Computed values

crystal & symmetry & system & functional & median mean free path (MFP) of heat-conducting phonons [nm] & median phonon group velocity (heat-carrying modes) [km s⁻¹] & median relaxation time τ of the heat carriers [ps] \\
\hline
PrBS3 & Pna21 & at 300 K & DFT (r2SCAN) & 31 & 2.6 & 10 \\
CaHfLa$_2$O$_6$ & P2$_1$/c, monoclinic & at 300 K & DFT (r2SCAN) & 33 & 2.9 & 11 \\
CaGe$_2$N$_4$Zn & I$\bar{4}$, tetragonal & at 600 K & DFT (r2SCAN) & 32 & 4.1 & 7.0 \\
Ni$_3$S$_8$Ta$_2$ & Pbam, orthorhombic & at 600 K & DFT (r2SCAN) & 48 & 2.4 & 16 \\